Simulation summary

the nickel ruthenium silicide NiRuSi4 [P4/mmm] (superlattice period 1 + 1) was studied in PET-OMat-S (machine-learned potential), where its E_f equals -0.4 eV atom⁻¹.
Within LAK, intermetallic NiPt2 [Fm-3m] is found to have a density of states N(E) averaged over approximately E_F ± 0.4 eV of 0.628 states/eV per atom, a spin polarisation in the vicinity of the Fermi level of -47.96 % and a largest on-site spin moment of 1.198 Bohr magnetons.
the mercury lead magnesium selenide HgPbMg2Se4 [P3m1] (superlattice period 2 + 2) was studied in GGA-PBEsol, where its volume per atom equals 30 Å³/atom.
BiLa4SbO4 [P4/mmm] (superlattice period 1 + 1) was studied in MS2 (remark: doubtful: it includes the strain energy of another functional's geometry), where its E_f equals -2.8 eV atom⁻¹.
Within PET-OMat-S (machine-learned potential), Sn2PdNiCu2Ag2 [Pm] (superlattice period 1 + 1) is found to have a volume per atom of 16 Å³/atom.
InGaPAs [Pmm2] (1 + 1 superlattice) was studied in GGA-PBEsol, where its theoretical band gap E_g equals 0.3 eV.
Within GGA-PBEsol, CoNiCu [P3m1] is found to have a density of states N(E) averaged over approximately E_F ± 0.4 eV of 1.068 states/eV per atom, a spin polarisation in the vicinity of the Fermi level of -62.44 % and a largest on-site spin moment of 1.583 Bohr magnetons.
Within GGA-PBEsol, Ba2TeSe [P4/mmm] (superlattice period 3 + 3) (remark: doubtful) is found to have a m_e* of 0.35 m_0.